{"compound": "ordered Hf0.5Ti0.5Ir", "space_group": "Pmmm", "system": "3 + 3 superlattice", "method": "r2SCAN", "heat of formation [eV atom⁻¹]": -0.98}